Computed values

An ordered monolayer of the thiol C6HF5S (R-SH → RS* + H*, R = pentafluorophenyl, H* on a surface anion) on uncoated rutile-phase SnO₂(110) (2.33 molecules per nm², 1 per cell) was studied in r2SCAN+rVV10 on rev-vdW-DF2 geometries (remark: not checked against measurements; sensitive to the slab's thickness), where its per-molecule reaction energy ΔEr (from the uncoated surface and gaseous reactant, ΔEr < 0 favorable) equals -2.56 eV.
Within BEEF-vdW on rev-vdW-DF2 geometries, an ordered monolayer of the sulfonic acid C10H5F17O3S (R-SO3H → RSO3* + H*, R = 1H,1H,2H,2H-perfluorodecyl, H* on a surface anion) on clean β-Ga₂O₃(010) slab (remark: this kind of calculation missed its lab check) is found to have an energetically most favourable coverage on a per-molecule basis, of 1.46 and 2.91 of 1.46 molecules/nm².
SiCl3N(C(CH3)(NCH(CH3)2))(CH(CH3)2) adsorbed on Ni/Si-terminated NiSi(010) (axes b < a < c) was studied in rev-vdW-DF2 (remark: this method missed its lab check; a lower, chelated state may have been missed), where its chemisorption or physisorption energy (negative if bound) equals -1.31 eV and its ΔEf (references: CH₄(g), NH₃(g), SiH₄(g), HCl(g), H₂(g)) equals 2.41 eV.
Within r2SCAN on HSE06 geometries, Al_{C}–B_{C} in cubic diamond (C) (charge -1, spin 1/2, about C3v symmetry, nucleus: Al with 3 C at 1.78 Å and 1 B at 1.86 Å, part of the defect, 1.86 Å from the atom with the most spin) (remark: the isotropic part lacks core polarization) is found to have a ²⁷Al isotropic hyperfine coupling constant of 189 MHz and a b(²⁷Al) = (A∥ − A_iso)/2 of 48.9 MHz.
Within rev-vdW-DF2, a bilayer of GaSe-type GaInSe2 (Se-Ga-In-Se from the bottom) on SnSe2 midway between AbC AbbA and AbC BccB stacking (sites lettered from the bottom, anions in capitals, strained to a common lattice) (remark: not checked against measurements) is found to have an electrostatic potential jump from the vacuum below to the vacuum above of -106.2 mV.
Within hybrid DFT (HSE06), Be_{B}–Be_{B} in cubic BN (charge -1, spin 1/2, about C2v symmetry, nucleus: N with 4 B at 1.56 to 1.58 Å, 5.11 Å from the atom with the most spin, mean of 2 alike) is found to have a smallest-magnitude principal value of the ¹⁴N hyperfine tensor of 0.54 MHz, an intermediate-magnitude principal value of the ¹⁴N hyperfine tensor of 0.56 MHz, a largest-magnitude principal value of the ¹⁴N hyperfine tensor of 3.96 MHz and a core-polarization correction to the ¹⁴N Fermi-contact hyperfine coupling of -1.08 MHz.
the reaction SiH2Cl2* → SiH2Cl* + Cl* on Co/Si-terminated CoSi(100) precovered with 0.6 iPr-dad per nm² (1.56 nm² cell, iPr-dad: 1,4-diisopropyl-1,4-diazabutadiene) was studied in RPBE//rev-vdW-DF2 (remark: an adsorbed state may be short-lived; the barrier may be far too high, as the path may not begin at the reactant's lowest pose), where its activation energy from the adsorbed reactant equals 0.68 eV.
Within PBE0-D3(BJ) on r2SCAN+rVV10 geometries, the reaction Si-O + NH3 → Si-NH2 + H-O of one molecule with one Si-O bond in amorphous phase of Y₂Si₂O₇ (at one 1.67 Å bond picked as typical, with the attacked Si bonded to 4 O, and the leaving O to 2 Si at an angle of 123° to the bond) (remark: a learned potential made the glass) is found to have a calculated supercell bandgap at the Γ point prior to insertion of the molecule of 6.87 eV, a calculated supercell band gap at Γ with the unreacted molecule nearby of 6.83 eV, a calculated band gap Eg at Γ for the transition structure of 6.77 eV and a calculated zone-center band gap of the reacted supercell of 6.78 eV.
Within DFT (r2SCAN), V_{N}–Hᵢ in beta-Si₃N₄ (on the N site with 3 Si neighbours at a mean 1.74 Å, net spin 0 μB at charge -2 and 1 μB at charge -3) is found to have a configuration-coordinate difference ΔQ between the q = -2 and q = -3 equilibrium geometries of 1.84 amu^½ Å and a maximum atomic displacement between charge states -2 and -3 of 0.17 Å.
Within r2SCAN+rVV10, atomic N adsorbed on bare TiC(100) (coverage 0.82 per nm²) (remark: a bond of the surface opens) is found to have a Bader charge on the adsorbate (net, positive for electron loss) of -1.40 e, a change in work function on adsorption (ΔΦ) of 0.07 eV and a size of the Hirshfeld-partitioned spin moment on the adsorbed species of 0.00 μB.
Within DFT (PBEsol), Ti migration in bulk Al (remark: the same calculation in r2SCAN missed its lab check) is found to have an Em(Ti_Al–V_Al) of 1.58 eV.
Ca_{Si} in 4H-SiC (4H polytype, charge +1, spin 3/2, on the quasi-cubic site of Si, about Cs symmetry, nucleus: C with 4 Si at 1.86 to 1.90 Å, 5.54 Å from the atom with the most spin, mean of 2 alike) was studied in PBEsol on HSE06 geometries (remark: a state with opposed spins is lower; the ground state is unsure), where its isotropic HFCC for ¹³C equals 2.70 MHz, its ¹³C anisotropic hyperfine parameter b (A∥ = a + 2b) equals 2.46 MHz and its Voronoi spin population of the atom equals 0.069 electrons.
Within hybrid DFT (HSE06), H interstitial adjacent to the Ga-terminated GaAs(001)/HfO₂ interface (0.1 Å into the GaAs from interface 2, the lower cation-terminated (001) face of GaAs against HfO2, bonded to 1 O at charge +1, bonded to 1 Ga + 1 Hf at charge -1, Fermi level at the VBM of GaAs, against H2 molecules) (remark: one site in one model; the H stays a proton, with its electrons on the stack's own atoms; not checked against measurements) is found to have a formation energy, charge state 0 of 0.92 eV.
Within PW6B95-D3(BJ)//ωB97X-D3(BJ), the encounter complex for gas-phase conversion of IrHF₅ and BH₃ into IrH₂F₄ and BH₂F by ligand exchange (quartet) (remark: not checked against measurements; strong spin-orbit coupling is left out) is found to have an enthalpy change from the free reactants at 298 K of -121.8 kJ/mol.
Within optB88-vdW//rev-vdW-DF2, the reaction CCOH* → CCO* + H* on Al/Cu-terminated η2-CuAl(001) (axes b < c < a) (remark: the same calculation in rev-vdW-DF2 missed its lab check) is found to have an activation energy from the adsorbed reactant of 0.70 eV.
Within r2SCAN on r2SCAN+rVV10 geometries, an I atom (bonded to Hf of the surface; accepting 2 H bonds from O) of reacted SiI4 (split into I3Si (on Hf and O) and I (on Hf)) on hydroxylated (1̄11) surface of monoclinic HfO₂ with 2.3 terminal and 2.3 bridging OH groups per nm² (coverage 0.76 per nm²) (remark: other products may be lower) is found to have a Q_Bader of I (ground state) of -0.66 e, an atoms-in-molecules (AIM) charge on I with the core vacancy present and its charge counted of 0.07 e and a Bader electron gain ΔN of the adsorbate in response to core ionization (overestimates the transferred charge) of 0.23.